## gas-phase electron-impact dissociative ionization HfCl₃(OSiH₃) + e⁻ → SiH₃O⁺ (rearranged) + HfCl₃ + 2e⁻
r2SCAN-D4//ωB97X-D3(BJ) results
remark: not checked against measurements
thermochemical threshold energy at 0 K: 12.32 eV

## capacitor at V = 0 (film: wurtzite AlN (0001), both electrodes: VN (111) with V termination), 8-cation-layer film, NaCl-type VN coherently strained to it, single domain, atomically abrupt interfaces, polarization pointing from layer 1 to the last layer
r2SCAN+rVV10 results
remark: not checked against measurements; the electrode is strained by up to 5.6%; an electrode reconstructed
density of states at the Fermi level in cation plane 7: 0.0039 per eV per cation
density of states at the Fermi level in cation plane 8: 0.023 per eV per cation

## cubic RhSi (P2₁3, No. 198), freestanding [111]-oriented nanowire, 1.04 nm in diameter,, 54 atoms/cell, cell formula Rh₂₇Si₂₇, 300 K, I ∥ wire axis
PBEsol on rescaled r2SCAN geometries results
remark: not checked against measurements; partly reconstructed from the ideal cut
ballistic conductance: 0.965 G₀
ballistic conductance per cross-sectional area: 0.0878 ×10¹⁵ S/m²
ratio to the bulk's ballistic conductance per area: 0.856
ratio to the bulk's conductivity (at the same constant relaxation time): 0.151

## gas-phase unimolecular decomposition of the PClBr₂ cation to PBr₂ + Cl⁺
ωB97M-V//ωB97X-D3(BJ) results
remark: not checked against measurements
dissociation energy at 0 K: 6.75 eV

## gaseous RuCl2Br⁻, quintet, anion of: bromodichlororuthenium
ωB97X-D3(BJ) results
Hirshfeld charge on the Ru atom: 0.28 e
Hirshfeld charge on each Cl atom: -0.43 e
Hirshfeld charge on the Br atom: -0.43 e
Hirshfeld spin population on the Ru atom: 3.29
Hirshfeld spin population on each Cl atom: 0.24
Hirshfeld spin population on the Br atom: 0.24

## model 2 of the SiO₂/Si(001) interface, Si atom (bonded to 1 H at 1.63 Å, 1 O at 1.64 Å and 2 Si at 2.35 Å; bonded to the added H; 2.8 Å into the Si from the interface) at a regular Si-Si bond with added H (charge +1; 1.9 Å into the Si from the interface) in a stack
HSE06 ΔSCF results
remark: atoms' shifts narrowly missed their lab check; one small model of the interface; the frozen core made Si's shifts 12% too large in test molecules
core-level Si 2p binding-energy shift (relative to the mean line inside the Si without the defect): 2.28 eV

## an isolated pair of neutral Co and Mo atoms, lowest electronic state found, relative to the separate atoms
scalar-relativistic CCSD(T) results
remark: not checked against measurements
interaction energy (0.3 Å apart): 7399.4 eV
interaction energy (0.35 Å apart): 4949.9 eV
interaction energy (0.4 Å apart): 3449.1 eV
interaction energy (0.45 Å apart): 2458.6 eV
interaction energy (0.5 Å apart): 1796.6 eV
interaction energy (0.6 Å apart): 997.0 eV

## wurtzite Al₀.₇₅Sc₀.₂₅N alloyed with Ga at 33.3% of the cation sites, σ = 0, Al₂₀Ga₁₆Sc₁₂N₄₈ SQS (one configuration), lowest path found for P reversal of 48 f.u., no constraint on the path
PBEsol results
remark: not checked against measurements
switching barrier: 79.8 meV per formula unit

## CH₃C(CH₂)CH₃ adsorbed on TiN(100) exposing both N and Ti atoms
detailed balance with unit sticking on r2SCAN+rVV10//rev-vdW-DF2 results
remark: the same calculation in rev-vdW-DF2 missed its lab check on binding energies
log10 of the desorption rate constant in s⁻¹ (200 °C): 8.6
log10 of the desorption rate constant in s⁻¹ (300 °C): 9.9
log10 of the desorption rate constant in s⁻¹ (400 °C): 10.7

## c-Si, silicon vacancy (V_Si), spin state with total moment 0 μB for defect charge +2 and 1 μB for defect charge +1
DD-r2SCAN results
remark: may be wrong, to judge by measurements; such values missed their lab check
vertical emission energy if radiative (electron capture at charge +2): 1.04 eV
vertical photoionization energy (hole release from charge +2): 0.11 eV

## amorphous TiO2, reaction Ti-O + NH3 → Ti-NH2 + H-O of one molecule with one Ti-O bond, at one 1.79 Å bond picked for a low product, with the attacked Ti bonded to 5 O, and the leaving O to 2 Ti at an angle of 138° to the bond
PBE0-D3(BJ) on r2SCAN+rVV10 geometries results
remark: not checked against measurements; a learned potential made the glass; other bonds change too; the search is unsure in glasses with a metal
energy of the molecule beside the bond before it reacts (relative to the free gas and the empty glass): -0.81 eV

## an extra Pb atom in amorphous SiO2, charge 0, mean over cells' lowest sites
r2SCAN+rVV10 on r2SCAN geometries results
remark: not checked against measurements; a learned potential made the glass
solution energy (against bulk Pb): 2.33 eV
solution energy (against a free Pb atom): -0.77 eV

## the gas-phase dissociative ionization e⁻ + ZrF4(thf) → ZrF4⁺ + THF + 2 e⁻, thf: tetrahydrofuran
r2SCAN-D4//ωB97X-D3(BJ) results
remark: not checked against measurements
thermochemical threshold energy at 0 K: 14.43 eV

## molecule of H₂ occupying an interstice in an amorphous oxide of In and Zn in the atomic ratio 5:1
r2SCAN results
remark: a learned potential made the glass; not checked against measurements
standard deviation over sites beside voids of the lowest single-hop barrier (charge 0, from H2 to one H on metal and a hydroxyl): 0.27 eV
standard deviation over sites beside voids of the lowest single-hop barrier (charge 0, H2 moves to another place): 0.47 eV

## one Si atom filling a single Al vacancy in the top atomic layer of the Al-terminated (110) facet of Al₃Ta
RPBE on rescaled rev-vdW-DF2 geometries results
remark: the same calculation in rev-vdW-DF2 missed its lab check on pure metals
substitution energy (Si taken from solid Si, Al returned to solid Al): 0.03 eV
segregation energy (from the like site 5.3 Å deep, negative if this site is favored): -0.25 eV

## amorphous In-Ga-Zn-O (In:Ga:Zn = 2:1:1), In atom (bonded to 5 O; 3.48 Å from the defect) at an O vacancy (charge +2; the missing O was bonded to 3 In; nearest metals In at 2.2 Å, In at 2.5 Å, Ga at 2.7 Å, Zn at 2.7 Å and Zn at 2.8 Å)
HSE06 on r2SCAN geometries results
remark: such values missed their lab check, which had only other elements; a learned potential made the glass; includes a lasting rearrangement of the glass
quadrupole coupling C_Q of ¹¹⁵In: -66 MHz

## the gas-phase ion-pair formation e⁻ + BiPh2 → BiPh⁺ + Ph⁻ + e⁻
B2GP-PLYP-D3(BJ)//ωB97X-D3(BJ) results
remark: not checked against measurements
thermochemical threshold energy at 0 K: 8.41 eV

## gaseous CrS2, name: chromium disulfide
B2GP-PLYP-D3(BJ)//ωB97X-D3(BJ) results
remark: not checked against measurements; the double hybrid and the other functionals disagree; an electronic state is unsure; spin-contaminated
vertical electron affinity: 3.79 eV

## layered hexagonal ZnO doped with 41.7 cat% Mg, held flat, stress-free, Zn₂₈Mg₂₀O₄₈ SQS supercell, one configuration
PBEsol results
remark: not checked against measurements
lattice constant a: 3.453 Å
lattice constant c: 4.334 Å

## antipolar orthorhombic (Pbca) Hf0.5Zr0.5O2 with La on 3.12% of the cation sites, Sc on 3.12% of the cation sites and compensating vacancies on 1.56% of the O sites, stress-free, one quasi-random Hf15Zr15LaScO63 cell
r2SCAN+rVV10 results
remark: not checked against measurements
shortest edge of the pseudocubic cell: 5.019 Å
middle edge of the pseudocubic cell: 5.090 Å
longest edge of the pseudocubic cell: 5.250 Å

## gaseous CoHF, name: fluorohydridocobalt
binary-encounter-Bethe (BEB) theory on Hartree-Fock orbitals with an ωB97M-V threshold results
remark: not checked against measurements; Hartree-Fock's electronic state may differ from DFT's
electron-impact ionization rate coefficient (Maxwellian electrons, kT = 2 eV): 5.6e-17 m³/s
electron-impact ionization rate coefficient (Maxwellian electrons, kT = 3 eV): 5.7e-16 m³/s
electron-impact ionization rate coefficient (Maxwellian electrons, kT = 5 eV): 4.3e-15 m³/s
electron-impact ionization rate coefficient (Maxwellian electrons, kT = 10 eV): 2.5e-14 m³/s

## cubic Laves phase CaPt₂, r2SCAN lattice parameters and atomic positions
LAK results
mean Fermi velocity: 5.50 ×10⁵ m/s

## clean Mo(110) surface versus an a-HfO₂ surface with 6.7 OH groups per nm², initial uptake of MoO2Cl2 after the inhibitor (dimethylamino)trimethylsilane (100 Pa; a layer with a one-molecule gap in each cell wherever it stays), partial pressure of the precursor: 10 Pa
transition-state theory on rev-vdW-DF2//r2SCAN+rVV10 (no better than guessing on published processes) results
remark: this method missed its lab check on sticking probabilities; first steps on ideal surfaces, not a film's selectivity; one patch of a glass that a learned potential made; this approach missed its lab check on selectivity; uptake on Mo(110) may be too high
log10 of the uptake rate on Mo(110) over that on HfO2 (250 °C): 0.6

## H interstitial defect in the vicinity of the monoclinic HfO₂(001)/a-SiO₂ interface, in m-HfO₂, 5.6 Å from interface 2, coordinated to 1 O for q = +1 and 3 Hf for q = -1
HISS results
remark: one site in one model; a metastable level in HSE06; the H stays a proton, with its electrons on the stack's own atoms; its depth differs with its charge; the same calculation in HSE06 missed its lab check
transition level above valence band of monoclinic HfO2 (0/-1): 3.07 eV

## wurtzite AlN (P63mc), Li on Al's site, charge -2, no free-carrier scattering, 1e20 defects/cm³, 300 K, relaxation-time approximation
PBEsol (partly with r2SCAN force constants) + T-matrix and Boltzmann transport results
remark: the same calculation in r2SCAN missed its lab check on dopants that give free carriers; the defect's scattering is probably a little low
phonon frequency (below which 50% of the heat is carried): 4.0 THz
phonon mean free path (below which 50% of the heat is carried): 360 nm

## amorphous HfO₂ surface with an OH density of 6.7 nm⁻², reaction O-H* + HfCp(NMe2)3 → O-Hf(C5H5)(NMe2)2* + HNMe2 (HfCp(NMe2)3 = (cyclopentadienyl)tris(dimethylamido)hafnium) at a full inhibitor layer of butanoic acid (bound by nPrCOOH + OH* → C4H7O2* + H2O; 5.0 per nm²), 1.19 nm² supercell
r2SCAN+rVV10 results
remark: not checked against measurements; from a constrained structure, not a true saddle; one patch of a glass that a learned potential made
transition-state energy (relative to the separated reactants): 7.77 eV
activation barrier (from the adsorbed state): 8.55 eV
shift of the transition-state energy by the inhibitor (inhibited less uninhibited surface, each at its best site): 9.50 eV

## silicon dangling bond with back bonds to two silicon atoms and one oxygen atom near the interface of HfO₂/nitrided SiO₂ on (001) silicon, 0.4 Å into the Si from interface 1, the upper (001) face of Si against SiO2, total charge 0, reaction: Si• + H2 → Si-H + H
HSE06 results
remark: one path at one site in one model; the released atom ends up bonded, not free; this method missed its lab check
energy of the initial state relative to the neutral dangling bond alone and H2 in the gas: 0.10 eV
energy of the transition state relative to the neutral dangling bond alone and H2 in the gas: 0.97 eV
reaction energy from separated reactants to separated products: 0.90 eV

## wurtzite AlN alloyed with In at 33.3% of the cation sites, (0001) layer biaxially strained by +1%, one Al₃₂In₁₆N₄₈ quasirandom cell, no configurational averaging
HSE06 on r2SCAN+rVV10 geometries results
remark: this method missed its lab check
calculated band gap (counting any defect levels): 3.2 eV

## transition state for O diffusion into Cu(110), O coverage 1.8 × 10¹⁴ cm⁻², lowest-energy adsorption site ↔ lowest-energy subsurface site no deeper than 2.15 Å
rev-vdW-DF2 results
height of O above the clean surface's top atoms: -1.50 Å
distance from O to the nearest Cu: 1.94 Å
Bader charge of O: -1.01 e

## an SnS-type monolayer of SnS, at -2% biaxial strain, relaxed from a polar start
LDA results
remark: not checked against measurements; it has no polar well
lattice constant along the armchair axis: 3.947 Å
lattice constant along the zigzag axis: 3.921 Å
thickness between its outer atomic planes: 3.06 Å
polar displacement of the metals along the armchair axis: -0.001 Å
2D stress along the armchair axis (positive if tensile): -0.60 N/m
2D stress along the zigzag axis (positive if tensile): -0.77 N/m

## dissociation of Li(OH)⁺ into Li and OH⁺ in the gas phase
ωB97M-V//ωB97X-D3(BJ) results
remark: not checked against measurements
dissociation energy at 0 K: 8.61 eV

## silicon (amorphous, hydrogenated, 10 at.% H, cell formula H₁₂Si₁₀₈), reaction Si-Si + NH3 → Si-NH2 + H-Si of one molecule with one Si-Si bond, at one 2.36 Å bond picked as typical, with the attacked Si bonded to 4 Si, and the leaving Si to 4 Si at angles of 88°, 102° and 111° to the bond, in the product
r2SCAN+rVV10 results
remark: a learned potential made the glass; other bonds change too; the search may have missed a lower form
distance from the attacked Si to the leaving Si: 3.34 Å
distance from the attacked Si to the molecule's N: 1.93 Å
distance from the molecule's N to the transferred H: 2.49 Å
distance from the leaving Si to the transferred H: 1.55 Å